1. Tl2ZnF4 (I4/mmm), biaxially strained by +1% in the (001) plane: HSEsol lowest photon energy hν with α ≥ 10 μm⁻¹ 5.072 eV, reflectance R at λ = 589 nm 8.841 %, RI at 589 nm 1.846, extinction coefficient at 589 nm 0.000, RI at 193 nm 1.972, extinction coefficient at 193 nm 1.133
2. Nb5Mn (P4/mmm), uniaxial strain ε = -1% along [100]: TPSS density of states within about 0.2 eV of the Fermi energy 0.946 states/eV per atom
3. Ba2MnZnO2SeS (P3m1), spins alternating (0001) planes: HSE06 hybrid DFT (remark: doubtful: it includes the strain energy of another functional's geometry) total energy relative to the ferromagnetically initialized calculation 0.02 meV per Mn atom
4. AgCuCl6 (P312): r2SCAN meta-GGA ΔEf -0.31 eV atom⁻¹
5. Ga5Al3P8 (Amm2), -1% uniaxial strain along [001]: HSE06 hybrid DFT mean atomic volume 20.3 Å³ per atom
6. Pt2Al (Pnma), biaxially strained by +0.5% in the (100) plane: PET-OMat-S (machine-learned potential) ΔE vs. the undeformed cell 0.720 meV/atom, average in-plane normal stress (+ tensile, − compressive) 1.532 GPa
7. Sn2Ge11Si (R3m): PET-MAD-S 1.6 (machine-learned potential) c44 27.51 GPa, Poisson's ratio (Hill) 0.272, theoretical Vickers hardness (Hv, empirical model) 4.626 GPa, polycrystalline longitudinal sound velocity 4.346 km/s, polycrystalline shear wave velocity 2.433 km/s, θD from the mean sound velocity 278.0 K
8. Ba4SbO6 (R-3c): DFT (PBEsol) lowest q = 0 optical phonon frequency ν_opt (minus sign if imaginary) -434.3 cm-1